tetragonal W2Se2IBr in P-4m2 was studied in r2SCAN with spin-orbit coupling, where its r²SCAN conduction-band-edge Rashba constant equals 0.04 eV Å and its valley splitting at the valence band maximum (r2SCAN) equals 0.000 meV.